r²SCAN+rVV10 run on α-AlF3(01-12) with one added AlF3 unit, 1.92 nm² cell finished: highest occupied level of the slab (relative to vacuum) = -9.94 eV, lowest unoccupied level of the slab (relative to vacuum) = -3.27 eV
r²SCAN+rVV10 run on α-cristobalite SiO2(101) with 4.9 Si-H per nm², etch step (*O)3SiH + HF(g) + NH3(g) → (*O)3SiF + H2(g) + NH3(g) (HF replacing H, with NH3 as the proton's relay), 1.63 nm² cell finished: highest occupied level of the slab (before the step, relative to vacuum) = -8.13 eV, lowest unoccupied level of the slab (before the step, relative to vacuum) = -0.74 eV, highest occupied level of the slab (after the step, with any gaseous product gone, relative to vacuum) = -8.30 eV, lowest unoccupied level of the slab (after the step, with any gaseous product gone, relative to vacuum) = -0.95 eV
r²SCAN+rVV10 run on AlN(0001), with OH on three in four of the top Al atoms and H2O on the rest, etch step *Al + *OH + HBr(g) → *Al-Br + H2O(g) (HBr turning OH into H2O), 1.00 nm² cell (remark: one edge is a state of the slab's back; the polar slab has an unscreened field; the surface is metastable, as it has a lower form) finished: highest occupied level of the slab (before the step, relative to vacuum) = -6.92 eV, lowest unoccupied level of the slab (before the step, relative to vacuum) = -3.44 eV
r²SCAN+rVV10 run on Cl-terminated Si0.5Ge0.5(100)-(2×1) with one Cl per dimer atom, etch step (*Ge)SiCl3 + HCl(g) → *GeH + SiCl4(g) (HCl breaking the last Si-Ge back bond; once the site has reacted with 2 HCl), at the Si that starts bonded to Cl at 2.03, Cl at 2.03, Cl at 2.04 and Ge at 2.43 Å, whose 2.43 Å bond breaks, 1.22 nm² cell (remark: includes the strain of a crowded layer; its k-points omit Γ, so the gap may be too wide; one random arrangement of the alloy) finished: highest occupied level of the slab (before the step, relative to vacuum) = -6.27 eV, lowest unoccupied level of the slab (before the step, relative to vacuum) = -4.67 eV
r²SCAN+rVV10 run on MgF2 surface with (110) orientation, 1.58 nm² cell finished: highest occupied level of the slab (relative to vacuum) = -9.19 eV, lowest unoccupied level of the slab (relative to vacuum) = -2.39 eV
r²SCAN+rVV10 run on fluorinated monoclinic ZrO2(-111), with 18.0 F per nm², etch step *ZrF4 + *O + HF(g) + HF(g) → *ZrF4-F + *O-H + HF(g) (HF splitting its H-F bond over ZrF4 and O, with a second HF as the proton's relay), at a site with one Zr that starts bonded to O at 1.97, O at 1.99, O at 2.24, F at 2.02, F at 2.07, F at 2.16 and F at 2.36 Å, 1.33 nm² cell (remark: the surface is metastable, as it has a lower form) finished: highest occupied level of the slab (after the step, with any gaseous product gone, relative to vacuum) = -9.72 eV, lowest unoccupied level of the slab (after the step, with any gaseous product gone, relative to vacuum) = -5.11 eV, change in the cell's outward dipole (after the step, with any gaseous product gone, from the surface before the step) = -0.10 e Å
r²SCAN+rVV10 run on amorphous Al2O3 with 7.2 OH/nm², inhibitor layer of ethanethiol (bound by EtSH + OH* → C2H5S* + H2O), 1.11 nm² cell, 0.9 molecules per nm² (remark: one patch of a glass that a learned potential made; the slab has a lower form) finished: highest occupied level of the slab (relative to vacuum) = -5.32 eV, lowest unoccupied level of the slab (relative to vacuum) = -2.24 eV
r²SCAN+rVV10 run on β-Si3N4(0001) (NH2: 6.0 nm⁻², NH: 6.0 nm⁻²), etch step (*N)2Si(OH)2 + H2O(g) → (*N)Si(OH)3 + *NH (H2O breaking the Si-N back bond, with a neighbouring group of the surface as the proton's relay; once the site has reacted with 1 H2O; the site also has a dative bond to *NH2), 1.50 nm² cell finished: highest occupied level of the slab (before the step, relative to vacuum) = -4.41 eV, lowest unoccupied level of the slab (before the step, relative to vacuum) = -0.59 eV
r²SCAN+rVV10 run on 4H-SiC(0001), with one H on each top Si atom, 0.98 nm² cell (remark: on the hexagonally stacked one of this polytype's two terraces) finished: highest occupied level of the slab (relative to vacuum) = -6.14 eV, lowest unoccupied level of the slab (relative to vacuum) = -3.30 eV
HSE06//r²SCAN+rVV10 run on hydroxylated monoclinic HfO2(001) surface bearing 7.6 bridging OH/nm², after 1.9 OH/nm² were substituted by Cl, 1.05 nm² cell finished: highest occupied level of the slab (relative to vacuum) = -7.72 eV, lowest unoccupied level of the slab (relative to vacuum) = -2.10 eV
r²SCAN+rVV10 run on bare GaN(10-10), etch step NF3(g) → 3 F (each on 1 Ga) + N (on 1 N), which frees N2 (NF3 breaking its N-F bond), 0.99 nm² cell finished: highest occupied level of the slab (before the step, relative to vacuum) = -5.88 eV, lowest unoccupied level of the slab (before the step, relative to vacuum) = -3.96 eV, change in the cell's outward dipole (at the transition state, from the surface before the step) = 0.21 e Å
r²SCAN+rVV10 run on bare AlN(0001) with a (2×2) Al adatom reconstruction, neutral Ga atom on Al's site, 1.00 nm² cell (remark: its k-points omit Γ, so the gap may be too wide) finished: highest occupied level of the slab (with Ga in the top atomic layer (a threefold site), relative to vacuum) = -4.50 eV, lowest unoccupied level of the slab (with Ga in the top atomic layer (a threefold site), relative to vacuum) = -3.32 eV, highest occupied level of the slab (with Ga in the third atomic layer, relative to vacuum) = -4.50 eV, lowest unoccupied level of the slab (with Ga in the third atomic layer, relative to vacuum) = -3.02 eV